Calculated properties

crystal, space group, case, functional, remark, result
LuPd4, "I4/m, #87", -, DFT (r2SCAN), -, ΔHf -0.70 eV per atom
Hf2CoAu, "P2_1/m, #11", "(010) face, 6.2 Å film", HSEsol, -, calculated energy band gap 0.00 eV
ZrPd2Ag, "P4/mmm, #123", -, SevenNet-0 (machine-learned potential), -, single-crystal elastic constant C11 132.5 GPa; single-crystal elastic constant C12 135.2 GPa; single-crystal elastic constant C13 89.53 GPa; single-crystal elastic constant C33 163.8 GPa; single-crystal elastic constant C44 26.61 GPa
Na4CdHgSn2Se8, "P-42m, #111", -, PET-OMAD-S (machine-learned potential), -, bulk modulus 28 GPa
Co2B, I4/mcm, "P substituting for B, 1 in 8", vdW-DF-cx, -, average DOS within approximately ±0.4 eV of the Fermi level 1.092 states/eV per atom; spin polarisation in the vicinity of the Fermi level -46.49 %; net spin magnetic moment per cell 13.56 Bohr magnetons; largest local magnetic moment (spin contribution) 0.943 Bohr magnetons
LiTaRuSi, "F-43m, #216", "(110) face, 14.8 Å film", DFT (PBEsol), -, calculated energy band gap 0.00 eV
Zr5Sb3Se, P63/mcm, "S substituting for Se, 1 in 4", r²SCAN+rVV10+SOC, doubtful: it includes the strain energy of another functional's geometry, substitutional energy -1.11 eV
YInI6, "C2, #5", "2D sheet, 1 layer", DFT-LDA, -, VBM depth below vacuum 6.67 eV
Al3Ga3N5P, P1, -, DFT (PBEsol), -, effective mass of electrons 0.21 m_e
NiAu2Sb6, "P-31m, #162", "(11-20) face, 6.8 Å film", optB88-vdW, doubtful: the gap is so narrow that the bands may be crossed or inverted, calculated minimum direct band gap 0.050 eV
vanadium dioxide, "I4/m, #87", "(100) face, 10.0 Å film", DFT (r2SCAN), -, net magnetic moment μ 0.33 μB/atom
AuInTe2, "Pccm, #49", -, r²SCAN+rVV10, -, ΔHf -0.26 eV per atom
Sr2TlSbO6, "R-3, #148", "neutral O vacancy, 30-atom cell, from the pure elements", BLYP+D3, doubtful: it includes the strain energy of another functional's geometry, energy of formation 1.99 eV
ScZr4In5, "P4/mmm, #123", "(110) face, 8.8 Å film", hybrid DFT (HSE06), -, calculated energy band gap 0.00 eV
Pd3Ga, "P6_3/mmc, #194", -, PET-MAD-S 1.6 (machine-learned potential), -, ΔHf -0.47 eV per atom
Hg3Zn2Se5, Cm, "neutral Hg vacancy (site 2 of 3), 30-atom cell, from the pure elements", TM, doubtful: it includes the strain energy of another functional's geometry, energy of formation 1.74 eV
KCN6O2, P-1, -, DFT (r2SCAN), -, volume 13.0 A^3/atom
Rh3Cu5, "R-3m, #166", "neutral Cu vacancy (site 3 of 3), 32-atom cell, Rh-rich", r²SCAN+D3(BJ)-ATM, -, energy of formation 1.42 eV
BaSrSn4O6, Amm2, -, MACE-MPA-0 (machine-learned potential), -, bulk modulus 35 GPa
Tl2TeCl2Br4, "C2/m, #12", -, mTASK, -, calculated minimum direct band gap 3.359 eV
Ba2SrAg3O6, "C2/m, #12", -, HSEsol, -, calculated energy band gap 0.00 eV
CaMgSc2Zn4, R-3m, -, SevenNet-0 (machine-learned potential), -, single-crystal elastic constant C44 19.50 GPa; Hill-averaged Poisson ratio 0.351; longitudinal wave velocity of the polycrystalline aggregate 4.462 km s⁻¹; polycrystalline shear wave velocity 2.138 km s⁻¹; ΘD (elastic) 264.0 K
Cu2ZnGeTe4, "I-4, #82", "Cr dopant on a Ge site, 1 in 4", DFT (r2SCAN), -, substitutional energy 0.08 eV
rock-salt lead selenide, "Fm-3m, #225", "Pt dopant on a Pb site, 6.25% Pt", r²SCAN+rVV10, -, lattice parameter a 6.091 Å; average nearest-neighbor distance at the 6-coordinate dopant site 2.733 Å; volume change per atom -2.414 %
Zr2Ir6B, Fm-3m, "(111) surface, 9.3 Å film", HSEsol, -, calculated energy band gap 0.00 eV
ZnCd3Se4, "P-43m, #215", "vanadium dopant on a Zn site, 1 in 4", DFT (r2SCAN), -, lattice parameter a 6.037 Å; average nearest-neighbor distance at the 4-coordinate dopant site 2.516 Å; volume change per atom 0.786 %
TaIr3Si2, "P4/mmm, #123", -, DFT (r2SCAN), -, lattice parameter a 2.835 Å; c-axis lattice parameter 10.37 Å; density 16.21 g/cm3; mean nearest-neighbour (NN) spacing 2.566 Å; mean separation ⟨d⟩ between iridium and its 13 closest neighbors 2.745 Å
Pd4GeSi3, "Pm, #6", "Zn dopant on a Si site (site 3 of 3), 1 in 12", DFT (PBEsol), -, substitutional energy -0.08 eV
HfZrPtTe6, "P3m1, #156", -, rVV10, -, average DOS within approximately ±0.4 eV of the Fermi level 0.312 states/eV per atom
chalcopyrite copper gallium sulfide, "I-42d, #122", "Rh dopant on a Ga site, 1 in 8", DFT (r2SCAN), -, lattice parameter a 5.340 Å; c-axis lattice parameter 10.39 Å; volume change per atom -0.368 %
2H-CuAlO2, P63/mmc, "(10-10) surface, 4.9 Å film", hybrid DFT (HSE06), -, calculated energy band gap 2.78 eV
MgI2, P3m1, "sheet, 2 layers", r²SCAN+D3(BJ), -, hole conductivity effective mass (directional harmonic mean) 0.721 m_e